Calculated properties

r²SCAN-L run on Cr2Co [I4/mmm] (remark: doubtful: it includes the strain energy of another functional's geometry) finished: ΔEf = 0.17 eV atom⁻¹
OFR2 run on NbSiSb [P4/nmm, no. 129] (remark: doubtful: it includes the strain energy of another functional's geometry) finished: ΔEf = -0.46 eV atom⁻¹
SG4 run on intermetallic Sr₂Zn₃Al [P6̄m2, no. 187] finished: ΔEf = -0.16 eV atom⁻¹
r2SCAN run on zinc vanadium oxide (Zn₂VO₄) [Fd3̄m, no. 227] finished: ΔEf = -2.01 eV atom⁻¹
r²SCAN+SOC run on intermetallic AuCu₄ [I4/m, no. 87] (remark: doubtful: it includes the strain energy of another functional's geometry) finished: ΔEf = -0.03 eV atom⁻¹
PET-OMat-S (machine-learned potential) run on Y₄Os₂Ni₂SiGe₇ [Cm, no. 8] finished: ΔEf = -0.59 eV atom⁻¹
PBEsol run on FrYPo₂ [P6₃/mmc, no. 194] finished: ΔEf = -1.10 eV atom⁻¹
LDA run on CsPbIBr₂ [Cmc2₁, no. 36] finished: ΔEf = -1.48 eV atom⁻¹
r2SCAN run on intermetallic Y₂CoAl [P4/mmm, no. 123] finished: ΔEf = -0.33 eV atom⁻¹
PBEsol run on intermetallic Mg₂YAu [Cmcm, no. 63] finished: ΔEf = -0.52 eV atom⁻¹
HSE06 run on GaGeO₃ [P3̄1m, no. 162] finished: ΔEf = -1.75 eV atom⁻¹
PET-OMat-S (machine-learned potential) run on intermetallic Y₃Co₂Zn [P4/mmm, no. 123] finished: ΔEf = -0.21 eV atom⁻¹